We ran GGA-PBE on B2NbO8Ta [I-4m2, #119] and found that its mean electron effective mass is 4.15 electron masses.
We ran PBE+D3(BJ) on Br4Cl2F6Ti3 [C2/m, #12] (remark: doubtful) and found that its mean electron effective mass is 1.49 electron masses.